orthorhombic Y$_{2}$FeNiGe$_{4}$ (Amm2), (010) facet, film thickness 6.1 Å by r2SCAN (remark: doubtful) → magnetic moment per atom 0.35 Bohr magnetons per atom
orthorhombic LiIn$_{2}$BiSeS (Imm2) by HSE06 → atomic volume 28.7 A^3/atom
AgCu4Al3 (Pmma), Au substituting for Ag, 1 in 4 by HSE06 → substitution energy E$_{sub}$ -0.58 eV
orthorhombic MgCd$_{7}$Te$_{8}$ (Fmm2), neutral Te vacancy (site 1 of 4), cell size N$_{atoms}$ = 32 by HSE06 → calculated widest band gap in the vicinity of the Fermi level 1.782 eV, calculated occupied-unoccupied gap 1.782 eV